Computed values

compound, case, method, remark, quadrupole coupling C_Q of ¹⁷O [MHz], field-gradient asymmetry η
amorphous InGaZnO4 (a-InGaZnO4), "O atom (bonded to 1 In and 2 Zn; 2.99 Å from the defect) at an O vacancy holding one H (charge +1; as H on metal; the missing O was bonded to 2 Ga and 2 Zn; nearest metals Zn at 1.7 Å, Ga at 1.7 Å, Ga at 2.3 Å, Zn at 2.6 Å and Zn at 3.6 Å)", DFT (r2SCAN), such values missed their lab check; a learned potential made the glass, 4.65, 0.30